DFT results

Formula & Space group & Case & Theory & Remark & Density of states within about 0.4 eV of the Fermi level [states/eV per atom] \\
\hline
RhNiPt$_{2}$Al$_{4}$ & Imm2, no. 44 & -2.4% axial strain in the [010] direction & PBEsol & - & 0.425 \\
BaCa$_{3}$Ni$_{6}$Cu$_{2}$ & R3m, no. 160 & - & r2SCAN+rVV10 & - & 0.615 \\
Zn$_{6}$CTeCl$_{6}$ & P4/mmm, no. 123 & - & PBEsol & - & 0.191 \\
C10H12Cl2AuN4O2 & P-1 & - & r2SCAN & doubtful: a missing or small moment may come from starting with too little spin, or none & 0.088 \\
Mo$_{2}$WVSe$_{5}$Te$_{3}$ & Pm, no. 6 & under 4.5 GPa & rev-vdW-DF2 & doubtful: the average over energy may be far from the value at the Fermi level itself, and can even change the other way & 0.383 \\
Zr$_{2}$WTi$_{2}$C$_{5}$ & R$\bar{3}$m, no. 166 & - & r2SCAN+D3(BJ)-ATM+SOC & - & 0.230 \\
NpGa$_{6}$ & P4/mmm, no. 123 & - & LDA & - & 1.583 \\
FeWP$_{2}$ & P$\bar{6}$m2, no. 187 & - & vdW-DF3-opt2 & doubtful: the average over energy may be far from the value at the Fermi level itself, and can even change the other way & 0.606 \\